Computed values

## GaCl$_{2}$F (Pnna)
r2SCAN+rVV10 results
E$_{hull}$: 57 meV per atom
crystal binding energy relative to isolated atoms: 3.47 eV per atom
density ρ: 2.76 g cm⁻³